{"formula": "intermetallic Pd2Pt5Ga", "sg": "Pbam", "xc": "r²SCAN", "main component Vzz of the EFG tensor at Pd [×10²¹ V/m²]": 2.34}
{"formula": "IrCuGa3", "sg": "C2/m", "case": "193Ir Mössbauer spectrum", "xc": "r²SCAN", "electric quadrupole splitting at the iridium nucleus [mm/s]": 0.93, "main component Vzz of the EFG tensor at Ir [×10²¹ V/m²]": 6.05, "EFG asymmetry parameter η at the Ir site": 0.04}
{"formula": "Ni12ZnIn3", "sg": "P4/mmm", "xc": "r2SCAN+SOC", "magneto-crystalline anisotropy energy density K_MCA [MJ/m³]": 0.079, "μ₀H_a [T]": 0.75}
{"formula": "NbVIrPt", "sg": "Pmmm", "xc": "r²SCAN", "main component Vzz of the EFG tensor at Pt [×10²¹ V/m²]": 3.95, "EFG asymmetry parameter η at the Pt site": 0.65}